1. ScHfAl4 in F-43m: DFT (r2SCAN) (remark: without LO-TO splitting) highest optical phonon frequency at Γ 495 cm-1
2. AlW4 in I4/m: DFT-PBEsol (remark: without LO-TO splitting) highest optical phonon frequency at Γ 315 cm-1